{"compound": "MoPt2-type VPt2", "space_group": "Immm", "system": "(001) surface plane, 16.8 Å thick", "method": "rev-vdW-DF2", "density of electronic states g(E) within roughly 0.2 eV on either side of the Fermi level [states/eV per atom]": 1.030}
{"compound": "KMnS2", "space_group": "C2/c", "system": "(001) surface plane, 12.2 Å thick", "method": "RPBE+U", "maximum local spin moment [Bohr magnetons]": 4.075}
{"compound": "Sc3AlN4", "space_group": "I4/mmm", "system": "(100) surface plane, 8.8 Å thick", "method": "PBEsol", "γ_surf [J/m2]": 1.22}
{"compound": "In2Ga3AlAs6", "space_group": "P1", "system": "neutral Al-on-As antisite (site 6 of 6), 24-atom cell", "method": "r2SCAN", "mean radial displacement of the defect's first coordination shell (positive outward) [Å]": 0.051, "maximum change in position of a host atom [Å]": 0.111}
{"compound": "NbSeTe", "space_group": "P3m1", "system": "Sb substituting for Se (site 2 of 4), 8.33% Sb", "method": "optB88-vdW", "density of electronic states g(E) within roughly 0.4 eV on either side of the Fermi level [states/eV per atom]": 0.773}
{"compound": "PbSn", "space_group": "Pmma", "system": "(100) surface, 7.1 Å film", "method": "PBE+SOC", "WF [eV]": 4.13}
{"compound": "CoNiSi2", "space_group": "Pmn2_1", "system": "(010) surface plane, 15.5 Å thick", "method": "PBEsol", "γ_surf [J/m2]": 2.94}
{"compound": "TaNb2N3", "space_group": "P-6m2", "system": "neutral N_i, 24-atom host supercell, chemical potentials taken from the elemental phases", "method": "PBE", "remark": "doubtful: it includes the strain energy of another functional's geometry", "E_f [eV]": 5.37}